Computed values

## RhAsTe (space group P2_13, no. 198), conduction electrons
r2SCAN + SOC results
remark: The undoped crystal's own electrons and holes change the coefficient by 10 μV/K or more up to 10¹⁸ per cm³ at 600 K and up to 10²⁰ at 900 K, and the second set's often at heavier doping and lower temperature too. Those values, of which some even have their sign reversed, hang on the gap, and on giving electrons and holes the same relaxation time. r2SCAN usually makes a gap too narrow. HSE06 gives these bands a gap of 0.96 eV
Seebeck coefficient at 300 K (doping 1e+18 per cm³): -655 μV/K
Seebeck coefficient at 300 K (doping 1e+19 per cm³): -458 μV/K
Seebeck coefficient at 300 K (doping 1e+20 per cm³): -266 μV/K
Seebeck coefficient at 300 K (doping 1e+21 per cm³): -103 μV/K

## Ca3MgO4 (space group Pmmm), holes
HSE06 + SOC results
Seebeck coefficient at 300 K (doping 1e+18 per cm³): 632 μV/K
Seebeck coefficient at 300 K (doping 1e+19 per cm³): 435 μV/K
Seebeck coefficient at 300 K (doping 1e+20 per cm³): 248 μV/K
Seebeck coefficient at 300 K (doping 1e+21 per cm³): 100 μV/K

## SrGaAlTe4 (space group P4/nbm, no. 125), hole-type charge carriers
r2SCAN + SOC results
remark: The undoped crystal's own electrons and holes change the coefficient by 10 μV/K or more up to 10¹⁸ per cm³ at 900 K, and the second set's often at heavier doping and lower temperature too. Those values hang on the gap, and on giving electrons and holes the same relaxation time. r2SCAN usually makes a gap too narrow. HSE06 gives these bands a gap of 1.33 eV
Seebeck coefficient at 300 K (doping 1e+18 per cm³): 507 μV/K
Seebeck coefficient at 300 K (doping 1e+19 per cm³): 314 μV/K
Seebeck coefficient at 300 K (doping 1e+20 per cm³): 145 μV/K
Seebeck coefficient at 300 K (doping 1e+21 per cm³): 49 μV/K

## MgHgSe2 (space group P3m1, no. 156), conduction electrons
HSE06 + SOC results
Seebeck coefficient at 300 K (doping 1e+18 per cm³): -211 μV/K
Seebeck coefficient at 300 K (doping 1e+19 per cm³): -71 μV/K

## Zn3Al2Se6 (space group R3), holes
r2SCAN + SOC results
Seebeck coefficient at 300 K (doping 1e+18 per cm³): 557 μV/K
Seebeck coefficient at 300 K (doping 1e+19 per cm³): 360 μV/K
Seebeck coefficient at 300 K (doping 1e+20 per cm³): 176 μV/K
Seebeck coefficient at 300 K (doping 1e+21 per cm³): 56 μV/K

## Pd5ZnSe (space group P4/mmm, no. 123), conduction electrons
r2SCAN + SOC results
remark: The undoped crystal's own electrons and holes change the coefficient by 10 μV/K or more up to 10²¹ per cm³ at 300 K, up to 10²¹ at 600 K and up to 10²¹ at 900 K, and the second set's often at heavier doping and lower temperature too. Those values, of which some even have their sign reversed, hang on the overlap, and on giving electrons and holes the same relaxation time. r2SCAN can close a real gap. HSE06 gives these bands no gap
Seebeck coefficient at 300 K (doping 1e+18 per cm³): 14 μV/K
Seebeck coefficient at 300 K (doping 1e+19 per cm³): 14 μV/K
Seebeck coefficient at 300 K (doping 1e+20 per cm³): 14 μV/K
Seebeck coefficient at 300 K (doping 1e+21 per cm³): 16 μV/K

## rock-salt KCl (space group Fm-3m), holes
HSE06 + SOC results
Seebeck coefficient at 300 K (doping 1e+18 per cm³): 686 μV/K
Seebeck coefficient at 300 K (doping 1e+19 per cm³): 488 μV/K
Seebeck coefficient at 300 K (doping 1e+20 per cm³): 294 μV/K
Seebeck coefficient at 300 K (doping 1e+21 per cm³): 131 μV/K

## TeO3 (space group R-3c), electrons
r2SCAN + SOC results
Seebeck coefficient at 300 K (doping 1e+18 per cm³): -414 μV/K
Seebeck coefficient at 300 K (doping 1e+19 per cm³): -222 μV/K
Seebeck coefficient at 300 K (doping 1e+20 per cm³): -75 μV/K

## bismuth oxysulphide (space group P-3m1, no. 164), conduction electrons
HSE06 + SOC results
Seebeck coefficient at 300 K (doping 1e+18 per cm³): -412 μV/K
Seebeck coefficient at 300 K (doping 1e+19 per cm³): -227 μV/K
Seebeck coefficient at 300 K (doping 1e+20 per cm³): -142 μV/K
Seebeck coefficient at 300 K (doping 1e+21 per cm³): -66 μV/K

## Ag2MgGeTe4 (space group I-42m, no. 121), hole-type charge carriers
r2SCAN + SOC results
remark: The undoped crystal's own electrons and holes change the coefficient by 10 μV/K or more up to 10¹⁸ per cm³ at 300 K, up to 10¹⁹ at 600 K and up to 10²⁰ at 900 K, and the second set's often at heavier doping and lower temperature too. Those values, of which some even have their sign reversed, hang on the gap, and on giving electrons and holes the same relaxation time. r2SCAN usually makes a gap too narrow. HSE06 gives these bands a gap of 0.60 eV
Seebeck coefficient at 300 K (doping 1e+18 per cm³): 372 μV/K
Seebeck coefficient at 300 K (doping 1e+19 per cm³): 219 μV/K
Seebeck coefficient at 300 K (doping 1e+20 per cm³): 107 μV/K
Seebeck coefficient at 300 K (doping 1e+21 per cm³): 42 μV/K

## Hf2TiO6 (space group P42/mnm), electrons
HSE06 + SOC results
Seebeck coefficient at 300 K (doping 1e+18 per cm³): -772 μV/K
Seebeck coefficient at 300 K (doping 1e+19 per cm³): -574 μV/K
Seebeck coefficient at 300 K (doping 1e+20 per cm³): -377 μV/K
Seebeck coefficient at 300 K (doping 1e+21 per cm³): -190 μV/K

## kotoite-type cadmium orthoborate, hole-type charge carriers
HSE06 + SOC results
Seebeck coefficient at 300 K (doping 1e+18 per cm³): 564 μV/K
Seebeck coefficient at 300 K (doping 1e+19 per cm³): 367 μV/K
Seebeck coefficient at 300 K (doping 1e+20 per cm³): 181 μV/K
Seebeck coefficient at 300 K (doping 1e+21 per cm³): 58 μV/K

## Se2S (space group C2, no. 5), hole-type charge carriers
HSE06 + SOC results
Seebeck coefficient at 300 K (doping 1e+18 per cm³): 598 μV/K
Seebeck coefficient at 300 K (doping 1e+19 per cm³): 400 μV/K
Seebeck coefficient at 300 K (doping 1e+20 per cm³): 206 μV/K
Seebeck coefficient at 300 K (doping 1e+21 per cm³): 57 μV/K

## Zr3Ni2Pd2Sb4 (space group Pm, no. 6), hole-type charge carriers
r2SCAN + SOC results
remark: The undoped crystal's own electrons and holes change the coefficient by 10 μV/K or more up to 10²¹ per cm³ at 300 K, up to 10²¹ at 600 K and up to 10²¹ at 900 K, and the second set's often at heavier doping and lower temperature too. Those values, of which some even have their sign reversed, hang on the overlap, and on giving electrons and holes the same relaxation time. HSE06 gives these bands no gap
Seebeck coefficient at 300 K (doping 1e+18 per cm³): -23 μV/K
Seebeck coefficient at 300 K (doping 1e+19 per cm³): -23 μV/K
Seebeck coefficient at 300 K (doping 1e+20 per cm³): -22 μV/K
Seebeck coefficient at 300 K (doping 1e+21 per cm³): 1 μV/K

## MgHg4S5 (space group I-4m2, no. 119), conduction electrons
r2SCAN + SOC results
remark: The undoped crystal's own electrons and holes change the coefficient by 10 μV/K or more up to 10¹⁸ per cm³ at 600 K and up to 10¹⁸ at 900 K, and the second set's often at heavier doping and lower temperature too. Those values hang on the gap, and on giving electrons and holes the same relaxation time. r2SCAN usually makes a gap too narrow. HSE06 gives these bands a gap of 0.94 eV
Seebeck coefficient at 300 K (doping 1e+18 per cm³): -177 μV/K
Seebeck coefficient at 300 K (doping 1e+19 per cm³): -61 μV/K

## Ba8As5F (space group I-4, no. 82), conduction electrons
HSE06 + SOC results
Seebeck coefficient at 300 K (doping 1e+18 per cm³): -403 μV/K
Seebeck coefficient at 300 K (doping 1e+19 per cm³): -214 μV/K
Seebeck coefficient at 300 K (doping 1e+20 per cm³): -73 μV/K
Seebeck coefficient at 300 K (doping 1e+21 per cm³): -31 μV/K

## HfTiO4 (space group P1), holes
r2SCAN + SOC results
Seebeck coefficient at 300 K (doping 1e+18 per cm³): 704 μV/K
Seebeck coefficient at 300 K (doping 1e+19 per cm³): 506 μV/K
Seebeck coefficient at 300 K (doping 1e+20 per cm³): 311 μV/K
Seebeck coefficient at 300 K (doping 1e+21 per cm³): 136 μV/K

## RuP3 (space group P-1, no. 2), conduction electrons
r2SCAN + SOC results
remark: The undoped crystal's own electrons and holes change the coefficient by 10 μV/K or more up to 10¹⁸ per cm³ at 900 K, and the second set's often at heavier doping and lower temperature too. Those values hang on the gap, and on giving electrons and holes the same relaxation time. r2SCAN usually makes a gap too narrow. HSE06 gives these bands a gap of 1.91 eV
Seebeck coefficient at 300 K (doping 1e+18 per cm³): -538 μV/K
Seebeck coefficient at 300 K (doping 1e+19 per cm³): -342 μV/K
Seebeck coefficient at 300 K (doping 1e+20 per cm³): -163 μV/K
Seebeck coefficient at 300 K (doping 1e+21 per cm³): -56 μV/K

## CuInSeS (space group I2_12_12_1, no. 24), hole-type charge carriers
r2SCAN + SOC results
remark: The undoped crystal's own electrons and holes change the coefficient by 10 μV/K or more up to 10¹⁸ per cm³ at 300 K, up to 10¹⁹ at 600 K and up to 10²⁰ at 900 K, and the second set's often at heavier doping and lower temperature too. Those values, of which some even have their sign reversed, hang on the gap, and on giving electrons and holes the same relaxation time. r2SCAN usually makes a gap too narrow. HSE06 gives these bands a gap of 0.97 eV
Seebeck coefficient at 300 K (doping 1e+18 per cm³): 474 μV/K
Seebeck coefficient at 300 K (doping 1e+19 per cm³): 381 μV/K
Seebeck coefficient at 300 K (doping 1e+20 per cm³): 208 μV/K
Seebeck coefficient at 300 K (doping 1e+21 per cm³): 74 μV/K

## alpha-Bi(SeO3)Cl, conduction electrons
r2SCAN + SOC results
Seebeck coefficient at 300 K (doping 1e+18 per cm³): -634 μV/K
Seebeck coefficient at 300 K (doping 1e+19 per cm³): -437 μV/K
Seebeck coefficient at 300 K (doping 1e+20 per cm³): -252 μV/K
Seebeck coefficient at 300 K (doping 1e+21 per cm³): -104 μV/K

## VBO4 (space group I-4, no. 82), conduction electrons
r2SCAN + SOC results
remark: The electrons are so heavy that they may hop rather than move in bands, which the calculation assumes
Seebeck coefficient at 300 K (doping 1e+18 per cm³): -756 μV/K
Seebeck coefficient at 300 K (doping 1e+19 per cm³): -559 μV/K
Seebeck coefficient at 300 K (doping 1e+20 per cm³): -367 μV/K
Seebeck coefficient at 300 K (doping 1e+21 per cm³): -204 μV/K

## C6H6KNaO7 (space group P-1, no. 2), conduction electrons
r2SCAN + SOC results
remark: The electrons are so heavy that they may hop rather than move in bands, which the calculation assumes
Seebeck coefficient at 300 K (doping 1e+18 per cm³): -707 μV/K
Seebeck coefficient at 300 K (doping 1e+19 per cm³): -509 μV/K
Seebeck coefficient at 300 K (doping 1e+20 per cm³): -310 μV/K
Seebeck coefficient at 300 K (doping 1e+21 per cm³): -110 μV/K

## Y2MgGe2 (space group P4/mbm, no. 127), conduction electrons
HSE06 + SOC results
Seebeck coefficient at 300 K (doping 1e+18 per cm³): 1 μV/K
Seebeck coefficient at 300 K (doping 1e+19 per cm³): 1 μV/K
Seebeck coefficient at 300 K (doping 1e+20 per cm³): 1 μV/K
Seebeck coefficient at 300 K (doping 1e+21 per cm³): 3 μV/K

## scheelite-type SrZnF4, hole-type charge carriers
HSE06 + SOC results
remark: The holes are so heavy that they may hop rather than move in bands, which the calculation assumes
Seebeck coefficient at 300 K (doping 1e+18 per cm³): 689 μV/K
Seebeck coefficient at 300 K (doping 1e+19 per cm³): 491 μV/K
Seebeck coefficient at 300 K (doping 1e+20 per cm³): 298 μV/K
Seebeck coefficient at 300 K (doping 1e+21 per cm³): 135 μV/K